At the r2SCAN+D3(BJ) level, Pt₃TeSSe₄ (P3m1) ((0001) in-plane biaxial strain of +1%) shows a volume of 21.1 Å³/atom. At the HSE06 level, Co2AlSi (Fm-3m) (+1.6% biaxial strain in the (110) plane) shows a density of states within about 0.2 eV of the Fermi level of 0.201 states/eV per atom, a spin polarisation near the Fermi level of 22.10 %, a largest spin moment on one atom of 0.947 μB, an energy relative to the unstrained cell of 6.500 meV/atom and a mean in-plane stress, positive in tension of 5.792 GPa. At the MACE-MPA-0 (machine-learned potential) level, BaNbNiAs₂ (I4̄m2) shows an elastic constant C44 of 33.99 GPa, a Poisson's ratio (Hill average) of 0.321, a longitudinal speed of sound in a polycrystal of 4.421 km/s, a transverse speed of sound in a polycrystal of 2.270 km/s and an elastic Debye temperature of 268.3 K. At the PBEsol level, Fr2NaGaCl3F3 (Fmm2) shows an energy of formation of -2.17 eV/atom.